At the r2SCAN meta-GGA level, a Zn atom (bonded to 4 O; 3.83 Å from the defect) at interstitial H (charge -1; as a hydroxyl; nearest metals Ga at 2.4 Å, Zn at 2.5 Å, In at 3.1 Å, Ga at 3.4 Å and Zn at 3.6 Å) in a-InGaZnO4 at a low density of 5.53 g/cm³ (remark: not checked against measurements; a learned potential made the glass; metals trap two of the electrons, and in HSE06 such forms are almost never as stable as charge +1; includes a lasting rearrangement of the glass; without the cell's charged background, about 0.2 eV higher per unit of positive charge; with the core hole its sign may differ) shows an initial-state Zn 1s binding-energy shift (relative to its element's mean in the defect-free film) of -0.19 eV and an initial-state Zn 1s binding-energy shift (relative to the same atom without the defect) of -0.11 eV.
According to transition-state theory on r2SCAN+rVV10, the reaction N-H* + MoCl5 → N-MoCl4* + HCl at a full inhibitor layer of CF3C2H4SH (bound by CF3C2H4SH + NH2* → C3H4SF3* + NH3; 3.4 per nm²) on a-Si3N4 surface bearing 4.3 NH2 groups and 4.3 NH groups per nm² (1.16 nm² supercell, gas pressure 10 Pa) (remark: not checked against measurements; from a constrained structure, not a true saddle; its edge-sharing tetrahedra may be unusually reactive; one patch of a glass that a learned potential made; the separated products may be too high; the slab has a lower form; with estimated vibrations) has a log10 of the net rate per site in s⁻¹, ignoring competing reactions (250 °C) of -9.3, a log10 of the net rate per site in s⁻¹, ignoring competing reactions (400 °C) of -7.7 and a log10 of the net rate per site in s⁻¹, ignoring competing reactions (550 °C) of -6.6.
At the r2SCAN on r2SCAN+rVV10 geometries level, an O atom (in C3H9HfO3; bonded to C and Hf; accepting an H bond from O; one of 3 alike) of the adsorbed product of the step O-H* + Hf(OMe)4 → O-Hf(OMe)3* + MeOH on SiO2(101) (α-cristobalite, single SiOH: 4.9 nm⁻²) (areal coverage of 0.61 per square nanometer) (remark: the product may have lower forms) shows a Bader charge of O (ground state) of -1.24 e, a Bader charge of O (with the core hole, counting its charge) of -0.71 e, an adsorbate's gain of Bader electrons with the core hole (which overstates the charge transfer) of 0.15 and a range of the initial-state O 1s shifts over the like atoms (highest less lowest) of 0.06 eV.
According to HSE06 (partly with r2SCAN force constants) + T-matrix and Boltzmann transport, arsenic at a substitutional site (As_{Si}) in diamond cubic elemental silicon (defects of charge +1, ignoring scattering from mobile carriers) (remark: the same calculation in r2SCAN missed its lab check on dopants that give free carriers) has a threshold defect concentration (lowering the lattice thermal conductivity at 300 K by 10%) of 1.1e+19 cm⁻³ and a threshold defect concentration (lowering the lattice thermal conductivity at 300 K by 50%) of 1.9e+20 cm⁻³.